{"formula": "orthorhombic perovskite sodium trifluorozincate", "xc": "r²SCAN", "F rms displacement from equilibrium along a, ⟨u_a²⟩^(1/2), at 298 K [Å]": 0.113, "square root of the b-axis mean-square displacement of F at 298 K [Å]": 0.119, "rms displacement of F along c at 298 K [Å]": 0.114}
{"formula": "Na2Al2Si3O10·2H2O", "sg": "Fdd2", "xc": "r²SCAN", "O rms displacement from equilibrium along a, ⟨u_a²⟩^(1/2), at 298 K [Å]": 0.118, "square root of the b-axis mean-square displacement of O at 298 K [Å]": 0.116, "rms displacement of O along c at 298 K [Å]": 0.117}
{"formula": "Be1 Mg1 O4 Zn2", "sg": "I-42m, No. 121", "xc": "r²SCAN", "rms displacement of O along c at 298 K [Å]": 0.078, "root mean square atomic displacement (O, ⊥ c, 298 K) [Å]": 0.073}
{"formula": "Dy1 Ge1 Sn1", "sg": "Cmcm, No. 63", "xc": "r²SCAN", "Ge rms displacement from equilibrium along a, ⟨u_a²⟩^(1/2), at 298 K [Å]": 0.081, "square root of the b-axis mean-square displacement of Ge at 298 K [Å]": 0.110, "rms displacement of Ge along c at 298 K [Å]": 0.079}